Within r²SCAN, CaCrSi2O7 in Cmcm is found to have a net spin moment of 0.2 μ_B/atom.